Calculated properties

unsupported 6-cation-layer (100) slab cleaved from ferroelectric o-HfO$_{2}$ (Pca21), polar c axis, 1×2 surface cell (51 Å²), unpassivated, 2 Gd_Hf + 1 V_O per cell, Gd in the subsurface (second) cation layer by one-shot HSE06 on r2SCAN+rVV10 orbitals and geometries (remark: the same calculation in r2SCAN+rVV10 missed its lab check; the doped film is only metastable with the dopants in the middle) -> segregation energy referenced to dopants in the middle of the film (negative when segregation is favored) -0.172 eV per Gd
unsupported 6-cation-layer (001) slab cleaved from ferroelectric o-Hf$_{0.5}$Zr$_{0.5}$O$_{2}$ (Pca21), polar axis c, Hf and Zr in alternate planes, 1×2 cell, with 2 × (OH⁻ added on the positive face and H⁺ added on the negative face), doped with 2 Gd for Hf and 1 O vacancy per 53 Å² cell, dopants in the outermost cation layer at the polarization's positive face by r2SCAN+rVV10 (remark: this method missed its lab check; includes a lasting rearrangement of the host; the doped film is only metastable with the dopants in the middle) -> segregation energy referenced to dopants in the middle of the film (negative when segregation is favored) -0.534 eV per Gd
free-standing ZrO$_{2}$ slab (parent phase: monoclinic P21/c, orientation: ($\bar{1}$11), cation layers: 6), bare slab, 2 Gd_Zr + 1 V_O per 44 Å² cell, Gd in the 2nd cation layer by r2SCAN+rVV10 (remark: this method missed its lab check) -> segregation energy referenced to dopants in the middle of the film (negative when segregation is favored) -0.311 eV per Gd